At the r2SCAN level, La3CuAu (space group Cmcm, no. 63) shows an average Bader volume per La atom of 27.7 Å^3, an average Bader volume per Cu atom of 26.0 Å^3 and an average Bader volume per Au atom of 32.7 Å^3.
According to r2SCAN, IrAg2Zn8 (space group Immm, no. 71) has an ε_2^inter(0.5 eV) of 42, an ε_2^inter(0.75 eV) of 32, an ε_2^inter(1 eV) of 35, an ε_2^inter(1.25 eV) of 33, an ε_2^inter(1.5 eV) of 26 and an ε_2^inter(2 eV) of 17.
At the r2SCAN level, MoMn3B4 (space group Pm, no. 6) shows a formation energy per atom of -0.46 eV per atom.
According to HSE06, AgCuHgF6 (space group P42nm, no. 102) has a theoretical band gap E_g of 0.77 eV.
At the r2SCAN level, Ca3Pt3Al (space group Cmcm, no. 63) shows a width of the hyperbolic region of 0.00 eV and an interband ε_2 averaged over 800–2500 nm of 35.
At the r2SCAN level, La12Co5In (space group Immm, no. 71) shows an average Bader volume per La atom of 29.1 Å^3, an average Bader volume per Co atom of 24.3 Å^3 and an average Bader volume per In atom of 44.0 Å^3.
At the r2SCAN level, VMo15 (space group Cmmm) shows an ε_2^inter(3 eV) of 25 and an ε_2^inter(5 eV) of 19.
At the r2SCAN + spin-orbit coupling level, Sr2RuIrO6 (space group R-3, no. 148) shows a MCA constant of 3.31 MJ/m³, a magnetocrystalline anisotropy (MCA) of 2.5 meV per magnetic atom, a μ₀H_a of 29 T, a dimensionless magnetic hardness (κ) of 7.12, an upper bound on (BH)_max of 16 kJ/m³ and a μ₀M_spin of 0.29 T.